* Si(111) with a single hydrogen atom chemisorbed on each first-layer silicon atom, etch step (*Si)3Si• + IF5(g) → (*Si)3SiF + IF4(g) (the dangling bond taking F from IF5), 1.15 nm² cell: RPBE//r2SCAN+rVV10 (remark: not checked against measurements; a state is metallic, and so sensitive to the k-mesh) energy change on forming the adsorbed products from the separated reactants -2.23 eV, desorption energy E_des of the volatile product 0.25 eV
* breakdown of CHCO already adsorbed on Al/Ru-terminated RuAl(110) into CH* and CO*: RPBE//rev-vdW-DF2 (remark: not checked against measurements) ΔrE for separately adsorbed species -1.50 eV
* Al(CH3CH(CH2)CH3)2(EtCp)* → Al(CH3CH(CH2)CH3)2* + EtCp* on the Al-terminated (10-11) surface of Ni2Al3: rev-vdW-DF2 (remark: this method puts whole depositions too far uphill; an adsorbate's ring lies on the surface, and has nearly left its metal) ΔrE for separately adsorbed species -0.69 eV
* clean Ge(001)-(2×1) apart from the reaction site, reaction SiHCl2* → SiHCl* + Cl* (decomposition of an adsorbed fragment; the group's Cl moves to a surface Ge atom that is bonded to its site, and its Si atom bonds to a surface Ge atom that is bonded to its site) at neighbouring atoms of two dimers in one row (Ge-SiHCl2 and Ge-H), 2.56 nm² cell: HSE06-D3(BJ)//r2SCAN+rVV10 (remark: not checked against measurements; the reference surface relaxed to a lower form) ΔE_rxn, product at the best site found 0.19 eV
* Cl loss from WOCl4* to give WOCl3* and Cl* on the Si-terminated (112) facet of tetragonal-phase WSi2 already carrying 12.1 O adatoms per nm², 1.24 nm² cell: optB88-vdW//rev-vdW-DF2 (remark: this method puts whole depositions too far uphill; the surface itself rearranges; it may split as it lands; the layer rearranges into a higher form than its reference, and a lower one may exist; an adsorbed state may be short-lived; may include a further rebuilding of the surface) ΔrE for separately adsorbed species 0.91 eV
* β-Si3N4(10-10) surface with 4.5 NH2 groups and 4.5 NH groups per nm², etch step (*N)3SiF + HCl(g) → (*N)2SiClF + *NH (HCl breaking the Si-N back bond), 1.32 nm² cell: HSE06-D3(BJ)//r2SCAN+rVV10 with a ωB97M-V cluster correction (remark: not checked against measurements) product energy minus the sum of the isolated reactant energies 0.50 eV
* the reaction Al(C2H5)(hfac)* → Al(C2H5)* + hfac* on Al/Cu-terminated η2-CuAl(001) (axes b < c < a), hfac: hexafluoroacetylacetonate: optB88-vdW//rev-vdW-DF2 (remark: this method puts whole depositions too far uphill) ΔrE for separately adsorbed species 1.13 eV
* the reaction SiH2I2* → SiH2I* + I* on Co/Si-terminated CoSi(100) precovered with 0.6 iPr-dad per nm², 1.56 nm² cell, iPr-dad: 1,4-diisopropyl-1,4-diazabutadiene: RPBE//rev-vdW-DF2 (remark: not checked against measurements; an adsorbed state may be short-lived; it may split as it lands) ΔrE for separately adsorbed species -0.54 eV